First-principles data

Task: estimate the r²SCAN+U result for Mg₃Mn₃(AsO₄)₄ (space group P2₁/c).
Answer: calculated smallest valence-to-conduction band separation at the same k-point 2.60 eV

Q: What does DFT (r2SCAN) give for Sc₂Mg₃Ag (space group Pmm2)?
A: The V/N is 22.0 A^3/atom.

Task: estimate the r²SCAN+rVV10 result for Y₈GeTe₃S₃ (space group R3̄m).
Answer: color coordinate L* 66, a* value 2, b* coordinate in CIELAB colour space 10 and C* 10

Task: estimate the r²SCAN+rVV10 result for SrAgSb2 (space group P4/nmm).
Answer: reflectance at 450 nm 22 %, reflectance at 550 nm 45 %, reflectance at 633 nm 63 % and reflectance at 650 nm 64 %